{"formula": "hydroxylated m-HfO2(-111) with terminal and bridging OH coverages of 2.3 and 2.3 nm⁻², respectively", "case": "etch step HCl(g) → Cl (on 1 Hf) + H (on 1 O) (HCl splitting its H-Cl bond, starting over Hf and O), 1.31 nm² cell", "xc": "RPBE//r2SCAN+rVV10", "remark": "not checked against measurements", "ΔE_ads before reaction (negative if bound) [eV]": 0.01, "reaction energy ΔE_r from the isolated reactants to the product [eV]": -0.93}
{"formula": "the reaction O2* → 2 O* on Si-terminated tetragonal MoSi2(112) precovered with 7.3 O per nm²", "case": "1.24 nm² cell", "xc": "harmonic transition-state theory on optB88-vdW//rev-vdW-DF2", "remark": "the same calculation in rev-vdW-DF2 missed its lab check on clean surfaces' barriers; the surface itself rearranges; the layer rearranges into a lower form than its reference; an adsorbed state may be short-lived; it may split as it lands; the layer has a lower arrangement that the search missed; counts from the reactant's rearranged layer; the top may be too high, as its layer is in a higher form than the reactant's; may include a further rebuilding of the surface", "200 °C forward rate constant, log10(k/s⁻¹)": 8.1, "300 °C forward rate constant, log10(k/s⁻¹)": 9.0, "400 °C forward rate constant, log10(k/s⁻¹)": 9.7}
{"formula": "AlN", "case": "substitutional O impurity at the N site complexed with a vacant N site, charge -1, spin 1/2, about Cs symmetry, nucleus: Al with 4 N at 1.88 to 1.91 Å, 3.44 Å from the atom with the most spin, mean of 2 alike", "xc": "DD-PBE0 on HSE06 geometries", "remark": "the isotropic part lacks core polarization", "a_iso(²⁷Al) [MHz]": 15.9, "axial part b of the aluminum-27 hyperfine interaction (A∥ = A_iso + 2b) [MHz]": 1.12}
{"formula": "RuSi", "sg": "Pm-3m", "case": "Cl trapped at a vacancy of Si, Cl next to 8 Ru and 6 Si", "xc": "r²SCAN", "smallest ħω of the three localized Cl modes in a rigid host lattice [meV]": 26, "ħω_2 of Cl in the frozen host (ω_1 ≤ ω_2 ≤ ω_3) [meV]": 26, "highest vibrational mode energy ħω of Cl (host atoms fixed) [meV]": 26}
{"formula": "Al/Sc-terminated Al3Sc(111) with adsorbed Al(CH3)ClI", "xc": "r2SCAN+rVV10//rev-vdW-DF2", "remark": "the same calculation in rev-vdW-DF2 missed its lab check; some starts fell apart, so it may be short-lived", "adsorption energy E_ads (negative = bound) [eV]": -2.15, "formation energy referenced to solid Al and gas-phase CH4, HCl, HI and H2 [eV]": -3.58}
{"formula": "bulk InP (F-43m) in which C substitutes for 6.25% of the P (N_C = 1.2×10²¹ cm⁻³)", "case": "periodic array of neutral dopants, at the undoped r2SCAN+rVV10 lattice, no spin-orbit coupling", "xc": "LAK on r2SCAN geometries", "remark": "not checked against measurements", "free holes per dopant": 1}
{"formula": "the reaction Ti(NH2)Br* → Ti(NH)Br* + H* on N/Ti-terminated TiN(100)", "xc": "harmonic transition-state theory on rev-vdW-DF2", "remark": "this method missed its lab check on barriers; the barrier may be too low, as DFT didn't follow the whole path", "200 °C forward rate constant, log10(k/s⁻¹)": 5.8, "300 °C forward rate constant, log10(k/s⁻¹)": 7.0, "400 °C forward rate constant, log10(k/s⁻¹)": 7.9, "log10 of the reverse reaction rate per site in s⁻¹ at unit coverages and 300 °C": 11.3}
{"formula": "clean Mo(110) vs. amorphous SiO2 with 4.1 OH/nm²", "case": "initial uptake of MoCl5 after the inhibitor butyl(dimethylamino)dimethylsilane (100 Pa; a full layer wherever it stays), precursor at 10 Pa", "xc": "transition-state theory on r2SCAN+rVV10 (no better than guessing on published processes)", "remark": "this method missed its lab check on sticking probabilities; first steps on ideal surfaces, not a film's selectivity; one patch of a glass that a learned potential made; the slab has a lower form; this approach missed its lab check on selectivity; uptake on Mo(110) is rough; uptake on SiO2 is rough", "base-10 logarithm of the uptake rate on Mo(110) relative to SiO2 at 250 °C": 9.7, "base-10 logarithm of the uptake rate on Mo(110) relative to SiO2 at 400 °C": 8.6}
{"formula": "gas-phase reaction Si(nPr)(OMe)3 → SiH(OMe)3 + propene", "xc": "transition-state theory on ωB97M(2)//PBE0-D3(BJ)", "remark": "not checked against measurements", "log10 of the high-pressure-limit unimolecular rate constant k∞ in s⁻¹ at 200 °C": -24.2, "log10 of the high-pressure-limit unimolecular rate constant k∞ in s⁻¹ at 300 °C": -17.7, "log10 of the high-pressure-limit unimolecular rate constant k∞ in s⁻¹ at 400 °C": -13.1}
{"formula": "AlMe3 adsorbed on a free monolayer of WSe2", "case": "coverage 0.66 per nm², intact", "xc": "rev-vdW-DF2//r2SCAN+rVV10", "remark": "not checked against measurements", "ΔE_ads relative to ½ Al2(CH3)6(g) [eV]": -0.05}
{"formula": "gas-phase reaction e + Ag(NH3) → NH3⁺ + Ag + 2e", "xc": "PBE0-D3(BJ)//ωB97X-D3(BJ)", "remark": "not checked against measurements", "thermodynamic threshold (T = 0 K) [eV]": 10.26}
{"formula": "gaseous Zn(OEt)", "case": "name: ethoxozinc", "xc": "ωB97M-V//ωB97X-D3(BJ)", "zinc 4s content of the orbital vacated by vertical electron removal [%]": 62, "oxygen 2p content of the orbital vacated by vertical electron removal [%]": 19, "residual weight of the vertically ionized orbital after projecting out the occupied free-atom shells [%]": 11, "r_rms of the orbital vacated on vertical ionisation [Å]": 1.8}
{"formula": "clean Mo(110) vs. amorphous Ta2O5 with 4.7 OH/nm²", "case": "initial uptake of MoO2Br2 with no inhibitor, precursor at 10 Pa", "xc": "transition-state theory on rev-vdW-DF2//r2SCAN+rVV10 (no better than guessing on published processes)", "remark": "this method missed its lab check on sticking probabilities; first steps on ideal surfaces, not a film's selectivity; one patch of a glass that a learned potential made; the slab has a lower form; this approach missed its lab check on selectivity; uptake on Mo(110) may be too high", "base-10 logarithm of the uptake rate on Mo(110) relative to Ta2O5 at 250 °C": 0.0, "base-10 logarithm of the uptake rate on Mo(110) relative to Ta2O5 at 400 °C": 0.4}
{"formula": "SiMe3Cl adsorbed on bare RuAl(110)", "case": "coverage 1.00 per nm², intact", "xc": "r2SCAN+rVV10", "remark": "this method missed its lab check; at best metastable, as a reacted form is lower in r2SCAN+rVV10", "adsorption energy (negative if bound) [eV]": -0.89}
{"formula": "NaCl-type AlN with 4.17% Zn and 4.17% Si substitution on the cation sublattice", "case": "stress-free, one quasi-random Al44Zn2Si2N48 cell", "xc": "r2SCAN+rVV10", "remark": "not checked against measurements", "lattice constant a [Å]": 4.040}
{"formula": "monoclinic ZrO2", "sg": "P2_1/c, no. 14", "case": "substitutional Ti impurity at the Zr site, charge +1, spin 1/2, about C1 symmetry, nucleus: Zr with 7 O at 2.04 to 2.26 Å, 2.26 Å from the atom with the most spin", "xc": "HSE06", "remark": "not checked against measurements; a lower, rearranged state exists", "⁹¹Zr quadrupole coupling constant C_Q [MHz]": -38.3, "EFG asymmetry (V_xx − V_yy)/V_zz": 0.38}
{"formula": "single Al atom adsorbed at an A-type, square-microfaceted step of Ru(0001)", "xc": "r2SCAN+rVV10", "remark": "this method missed its lab check on barriers; the slab's magnetism may be an artefact", "hop barrier on the terrace at the top of the step [eV]": 0.208, "step-edge diffusion barrier (hopping along the step's foot) [eV]": 0.681, "interlayer hopping barrier E_a, upper step edge → lower terrace [eV]": 0.357, "E_ES (hopping), descent saddle relative to terrace saddle [eV]": 0.421, "E_a for step descent by exchange (initial state at the upper step edge) [eV]": 0.515, "excess energy of the exchange-descent transition state over the terrace-diffusion transition state [eV]": 0.579}
{"formula": "clean (110) facet of Mo", "case": "reaction Mo(NtBu)2(NMe2)2 → Mo(NtBu)2(NMe2)* + NMe2* (Mo(NtBu)2(NMe2)2 = bis(tert-butylimido)bis(dimethylamido)molybdenum) at a full inhibitor layer of 3-hexyne (bound by hexyne → C6H9* + ½ H2; 3.3 per nm²), less one molecule per cell,, 1.54 nm² cell, gas at 10 Pa", "xc": "transition-state theory on r2SCAN+rVV10", "remark": "not checked against measurements; a product has no bond to the surface, and might desorb; from a constrained structure, not a true saddle; with estimated vibrations", "log10 of the back-reaction rate constant in s⁻¹ at 250 °C": -6.8}
{"formula": "cubic Y2O3", "case": "interstitial Cu atom", "xc": "DD-RSH-CAM", "remark": "a lower state may be missing; the carriers may be the host's own; less sure for a partly filled d or f shell; the host's gap may be too wide; this method missed its lab check", "(+1/+2) thermodynamic transition level above the valence band edge [eV]": 3.24, "(+1/+2) thermodynamic transition level below the conduction band edge [eV]": 3.84}
{"formula": "bare Rh(111)", "case": "reaction N2H4 → NH2* + NH2* (dissociative adsorption), 0.99 nm² cell", "xc": "rev-vdW-DF2//r2SCAN+rVV10", "remark": "not checked against measurements; its electronic state is in doubt; r2SCAN+rVV10's magnetism here may be an artefact", "adsorption energy of the reactant before it reacts (negative values mean binding) [eV]": -1.55, "overall reaction energy, from the separated reactants to the product [eV]": -2.81}
{"formula": "antipolar orthorhombic (Pbca) HfO2 with Lu on 12.5% of the cation sites and compensating vacancies on 3.12% of the O sites", "case": "stress-free, one quasi-random Hf28Lu4O62 cell", "xc": "r2SCAN+rVV10", "remark": "not checked against measurements", "smallest of the three pseudocubic lattice parameters [Å]": 5.028, "median of the three pseudocubic lattice parameters [Å]": 5.096, "longest pseudocubic axis [Å]": 5.232}
{"formula": "dissociative electron capture by gaseous NHCl2 to give NCl2 + H⁻", "xc": "r2SCAN-D4//ωB97X-D3(BJ)", "remark": "not checked against measurements", "thermodynamic threshold (T = 0 K) [eV]": 2.39}
{"formula": "amorphous SiO2", "case": "reaction Si-O + NH3 → Si-NH2 + H-O of one molecule with one Si-O bond, lowest found in a search over such bonds", "xc": "r2SCAN+rVV10", "remark": "this method missed its lab check on reaction energies; a learned potential made the glass", "Δ_rE relative to the infinitely separated molecule and glass, negative if exoergic [eV]": -0.37}
{"formula": "the gas-phase dissociative ionization e⁻ + SnF2Cl2 → SnFCl2 + F⁺ + 2 e⁻", "xc": "CCSD(T)//ωB97X-D3(BJ)", "remark": "not checked against measurements", "thermodynamic threshold (T = 0 K) [eV]": 22.04}